Computed values

r2SCAN predicts that NiIn4Ag [P4/mmm] has a lattice parameter a of 3.119 Å, a unit-cell parameter c of 12.71 Å, a D_calc of 8.404 g/cm^3, an average nearest-neighbor distance ⟨dNN⟩ of 2.892 Å, a minimum first-shell coordination distance d_min of Ag of 3.059 Å and a maximum first-shell bond length around silver of 3.119 Å.
r2SCAN gives CrV2WN4 [P-6m2] (+3% [0001] uniaxial strain) a lattice parameter a of 2.759 Å, a unit-cell parameter c of 10.99 Å, a D_calc of 9.021 g/cm^3, an average nearest-neighbor distance ⟨dNN⟩ of 2.093 Å, a minimum first-shell coordination distance d_min of V of 2.066 Å and a maximum first-shell bond length around vanadium of 2.129 Å.
PBEsol predicts that Ru4IrRh3Co6 [Pm] has a lattice parameter a of 4.538 Å, a b of 2.621 Å, a unit-cell parameter c of 14.70 Å, a D_calc of 12.02 g/cm^3, an average nearest-neighbor distance ⟨dNN⟩ of 2.535 Å and a lattice parameter β (conventional cell) of 95.92 °.
PBEsol predicts that MoAu5 [P2/m] (-0.8% equibiaxial strain in (001)) has a lattice parameter a of 4.234 Å, a b of 4.006 Å, a unit-cell parameter c of 6.312 Å, a D_calc of 17.79 g/cm^3, an average nearest-neighbor distance ⟨dNN⟩ of 2.793 Å and a minimum first-shell coordination distance d_min of Mo of 2.793 Å.